{"formula": "Au₂CuPt", "sg": "No. 65", "xc": "DFT-LDA", "average volume per atom [Å^3/atom]": 14.9}